Simulation summary

| Formula | Space group | System | Theory | Remark | Result |
|---|---|---|---|---|---|
| chd adsorbed on N/Ti-terminated TiN(100) | - | chd: 1,3-cyclohexadiene | rev-vdW-DF2 | this method missed its lab check | adsorption energy (negative if bound) -0.79 eV; formation energy (against CH4(g) and H2(g)) 5.76 eV |
| amorphous WO3, OH coverage 4.1 nm⁻² (native WOx model) | - | inhibitor layer of acetic acid (bound by AcOH + OH* → C2H3O2* + H2O), 1.46 nm² cell | optB88-vdW//r2SCAN+rVV10 | r2SCAN+rVV10 missed its lab check on layers' densities and losses; another form might fill its gaps; one patch of a glass that a learned potential made | saturation coverage (until sites run out or further molecules gain over 0.5 eV less than the first) 3.4 molecules per nm² |
| zinc-blende ZnSe | F-43m | Ge on Zn's site | r2SCAN | - | Bader charge of the Ge atom (defect charge +2) 1.07 e; Bader charge of the Ge atom (defect charge +1) 0.84 e; Bader charge of the Ge atom (defect charge 0) 0.73 e |
| hydroxylated monoclinic ZrO2(-111), with 4.5 bridging OH per nm² | - | bis(ethylcyclopentadienyl)ruthenium adsorbed on a full inhibitor layer of ethanol (bound by EtOH + OH* → C2H5O* + H2O; 4.5 per nm²), 1.33 nm² cell | rev-vdW-DF2//r2SCAN+rVV10 | not checked against measurements | molecular adsorption energy (negative if bound) -0.60 eV |